| compound | space group | case | functional | computed electronic band gap [eV] |
|---|---|---|---|---|
| FeNiHf2O6 | R3 | +4.5% biaxial strain in the (0001) plane, other dimensions held | DFT-PBEsol | 0.0 |